DFT results

B2PAs (I-42d), under uniaxial strain of +1.6% in the [001] direction by DFT-HSE06 => calculated lowest direct band-gap energy E_dir 2.193 eV, reciprocal of the direction-averaged inverse hole effective mass 0.256 m0, energy relative to the unstrained structure 2.968 meV/atom, applied uniaxial stress (σ > 0 for tension) 4.848 GPa